Computed values

tetragonal lanthanum iridium indium arsenide (La2Ir4InAs3) [No. 115] by r2SCAN -> Bader volume averaged over La sites 20.2 Å3, Bader volume averaged over Ir sites 21.3 Å3, Bader volume averaged over In sites 16.8 Å3, Bader volume averaged over As sites 17.0 Å3
monoclinic K2Zn(NH2)4 [No. 14] by r2SCAN + SOC -> r2SCAN+SOC band gap 2.75 eV
tetragonal nickel zinc aluminum boride (Ni5Zn2AlB2) [No. 127] by r2SCAN -> interband contribution to ε_2 at 3 eV 7.3, interband contribution to ε_2 at 5 eV 8.3
monoclinic Na2Mn(SO4)2·4H2O [No. 14] by r2SCAN+U shifted to the HSE06 gap -> principal index of refraction at λ = 589 nm with vibration direction 38° from c 1.53, refractive index at 589 nm in a direction 47° from the a axis 1.54, refractive index at 589 nm for light polarized along b 1.54
orthorhombic intermetallic MgPd2Au5 [No. 55] by r2SCAN -> volume per atom 16.7 Å^3/atom
orthorhombic intermetallic Ni4Sn [No. 74] by r2SCAN -> orbital-resolved DOS at E_F for Ni 3d (eV⁻¹ per Ni atom) 0.92, orbital-resolved DOS at E_F for Sn 5s (eV⁻¹ per Sn atom) 0.047, orbital-resolved DOS at E_F for Sn 5p (eV⁻¹ per Sn atom) 0.26
trigonal CdZnSeS [No. 156] by r2SCAN -> elastic modulus c11 84.7 GPa, elastic modulus c12 45.0 GPa, elastic modulus c13 41.1 GPa, elastic modulus c33 120 GPa, elastic modulus c44 18.3 GPa, elastic modulus c14 -0.5 GPa
triclinic silver cobalt fluoride (AgCoF6) [No. 2] by r2SCAN+U+rVV10 -> Néel temperature T_N 18 K, mean-field estimate of the ordering temperature 25 K, paramagnetic Curie temperature θ_p 0.51 K, magnon energy bandwidth 5.5 meV, highest magnon speed 1.9 km s⁻¹